Ni_La in hexagonal La2O3 [No. 164] (dopant-favourable growth limit, (Δμ_Ni, Δμ_La) = (-1.12, -7.03) eV with respect to the elements) was studied in r2SCAN with HSE06 band edges (remark: not checked against measurements), where its E_f(q = +3, EF = E_VBM) equals -1.00 eV, its E_f(q = +2, EF = E_VBM) equals -0.31 eV, its E_f(q = +1, EF = E_VBM) equals 1.08 eV, its E_f(q = 0, EF = E_VBM) equals 2.10 eV, its E_f(q = -1, EF = E_VBM) equals 4.00 eV and its E_f(q = -2, EF = E_VBM) equals 7.38 eV. Within r2SCAN+rVV10 on r2SCAN geometries, an added Cu atom in a-Si4O5N2 (mean of per-cell minimum-energy sites) (remark: not checked against measurements; a learned potential made the glass; inside a band) is found to have an E(2+/+) - E_VBM of -0.28 eV. Within rev-vdW-DF2, the surface reaction N2* → 2 N* over the Si-terminated (111) plane of NiSi2 (remark: not checked against measurements) is found to have a reaction energy with each species adsorbed separately of 1.18 eV. Within transition-state theory on r2SCAN+rVV10, the reaction N-H* + Ru(PhEt)(Et-chd) → N-Ru(PhEt)(Et-chd·H)* (Ru(PhEt)(Et-chd) = (1-ethyl-1,4-cyclohexadiene)(ethylbenzene)ruthenium) on NH2/NH-terminated amorphous Si3N4 (4.3 NH2/nm², 4.3 NH/nm²) (surface cell area 1.16 nm², p = 10 Pa) (remark: this method missed its lab check on sticking probabilities; a lower path may exist; crowded by its periodic images; its edge-sharing tetrahedra may be unusually reactive; one patch of a glass that a learned potential made; the path runs on past a lower product; the product can fall back, so it assumes a further step that takes 1 s; the slab has a lower form; with estimated vibrations) is found to have a log10(r_net / s⁻¹) per site at 150 °C, competing reactions neglected of -23.2, a log10(r_net / s⁻¹) per site at 250 °C, competing reactions neglected of -21.8, a log10(r_net / s⁻¹) per site at 350 °C, competing reactions neglected of -20.8 and a log10(r_net / s⁻¹) per site at 450 °C, competing reactions neglected of -20.1.